Simulation summary

Within HSE06 with spin-orbit coupling where it matters, over all directions, MgZnS2 [P-4m2] is found to have an electron effective mass of 0.24 m0. Within HSE06 with spin-orbit coupling where it matters, over all directions, Ca2SnO4 [Pbam] is found to have an electron effective mass of 0.39 m0. Within HSE06 with spin-orbit coupling where it matters, over all directions, MgB2O4 [Pbcn] is found to have an electron effective mass of 0.50 m0. Within HSE06 with spin-orbit coupling where it matters, over all directions, Ge3Te2Se [P-3m1] is found to have an electron effective mass of 0.10 m0.